Calculated properties

* low-cristobalite SiO2(101) (single-silanol coverage: 4.9 nm⁻²), band of the bend of OH bonded to Si (mixed with the Si-O stretch of OH bonded to Si; the 2nd highest in wavenumber of 3 such; one mode per cell) at the reacting site after the step O-H* + SiPh(OMe)3 → O-SiPh(OMe)2* + MeOH, A_cell = 1.6 nm²: r²SCAN+rVV10 (remark: the product may have lower forms) share of the named motion in the band 50 %
* surface-hydroxylated α-Al2O3(0001) with bridge-bonded OH at an areal density of 15.3 nm⁻², band of the bend of OH bonded to two Al (mixed with the symmetric N-C stretch of CH3 bonded to N; rock of CH3 bonded to N; the higher in wavenumber of 2 such; one mode per cell) at the reacting site after the step O-H* + SiMe2(NMe2)2 → O-SiMe2(NMe2)* + HNMe2, A_cell = 1.4 nm²: r²SCAN+rVV10 (remark: the product may have lower forms) share of the named motion in the band 48 %
* hydroxylated monoclinic HfO2(-111) slab carrying 2.3 bridging and 2.3 terminal OH groups per square nanometer, band of the torsion of OH bonded to Hf (mixed with the Hf-O stretch of OH bonded to Hf; one mode per cell) at the reacting site before the step O-H* + AlEt3 → O-AlEt2* + C2H6, A_cell = 1.3 nm²: r²SCAN+rVV10 share of the named motion in the band 57 %
* clean Si(001)-2×1, band of the Si-Si stretch of SiH2 bonded to Cl and Si (mixed with the motion of the slab's own bonds; one mode per cell) at the reacting site after the step SiH3Cl(g) → SiH2Cl* + H* (at the two atoms of one dimer (bare Si and bare Si)), 2.4 nm² cell: r²SCAN+rVV10 (remark: the product may have lower forms) share of the named motion in the band 60 %
* clean (110) surface of molybdenum, band of the bend of CH bonded to two C and three Mo (mixed with the C-C stretch of C bonded to three C and Mo; the 4th highest in wavenumber of 4 such; one mode per cell) at the reacting site after the step Pt(MeCp)Me3 → Pt(MeCp)Me2* + Me*, A_cell = 1.1 nm²: r²SCAN+rVV10 (remark: other bonds also changed, which the equation doesn't show; the product may have lower forms) share of the named motion in the band 39 %
* AlN(10-10) with OH and H coadsorbed one per site on all first-layer Al and N atoms respectively, band of the bend of OH bonded to Al (mixed with the Al-O stretch of OH bonded to Al; 4 modes per cell) at the reacting site before the step O-H* + MoO2Cl2 → O-MoO2Cl* + HCl, A_cell = 0.9 nm²: r²SCAN+rVV10 share of the named motion in the band 62 %
* β-Si3N4(0001) with surface densities of 6.0 nm⁻² for NH2 and 6.0 nm⁻² for NH, band of the skeletal bend at C bonded to Mo and O (mixed with the skeletal bend at Mo bonded to five C and N; one mode per cell) at the reacting site after the step Mo(CO)6 → Mo(CO)5* + CO, A_cell = 1.5 nm²: r²SCAN+rVV10 (remark: the product may have lower forms) share of the named motion in the band 61 %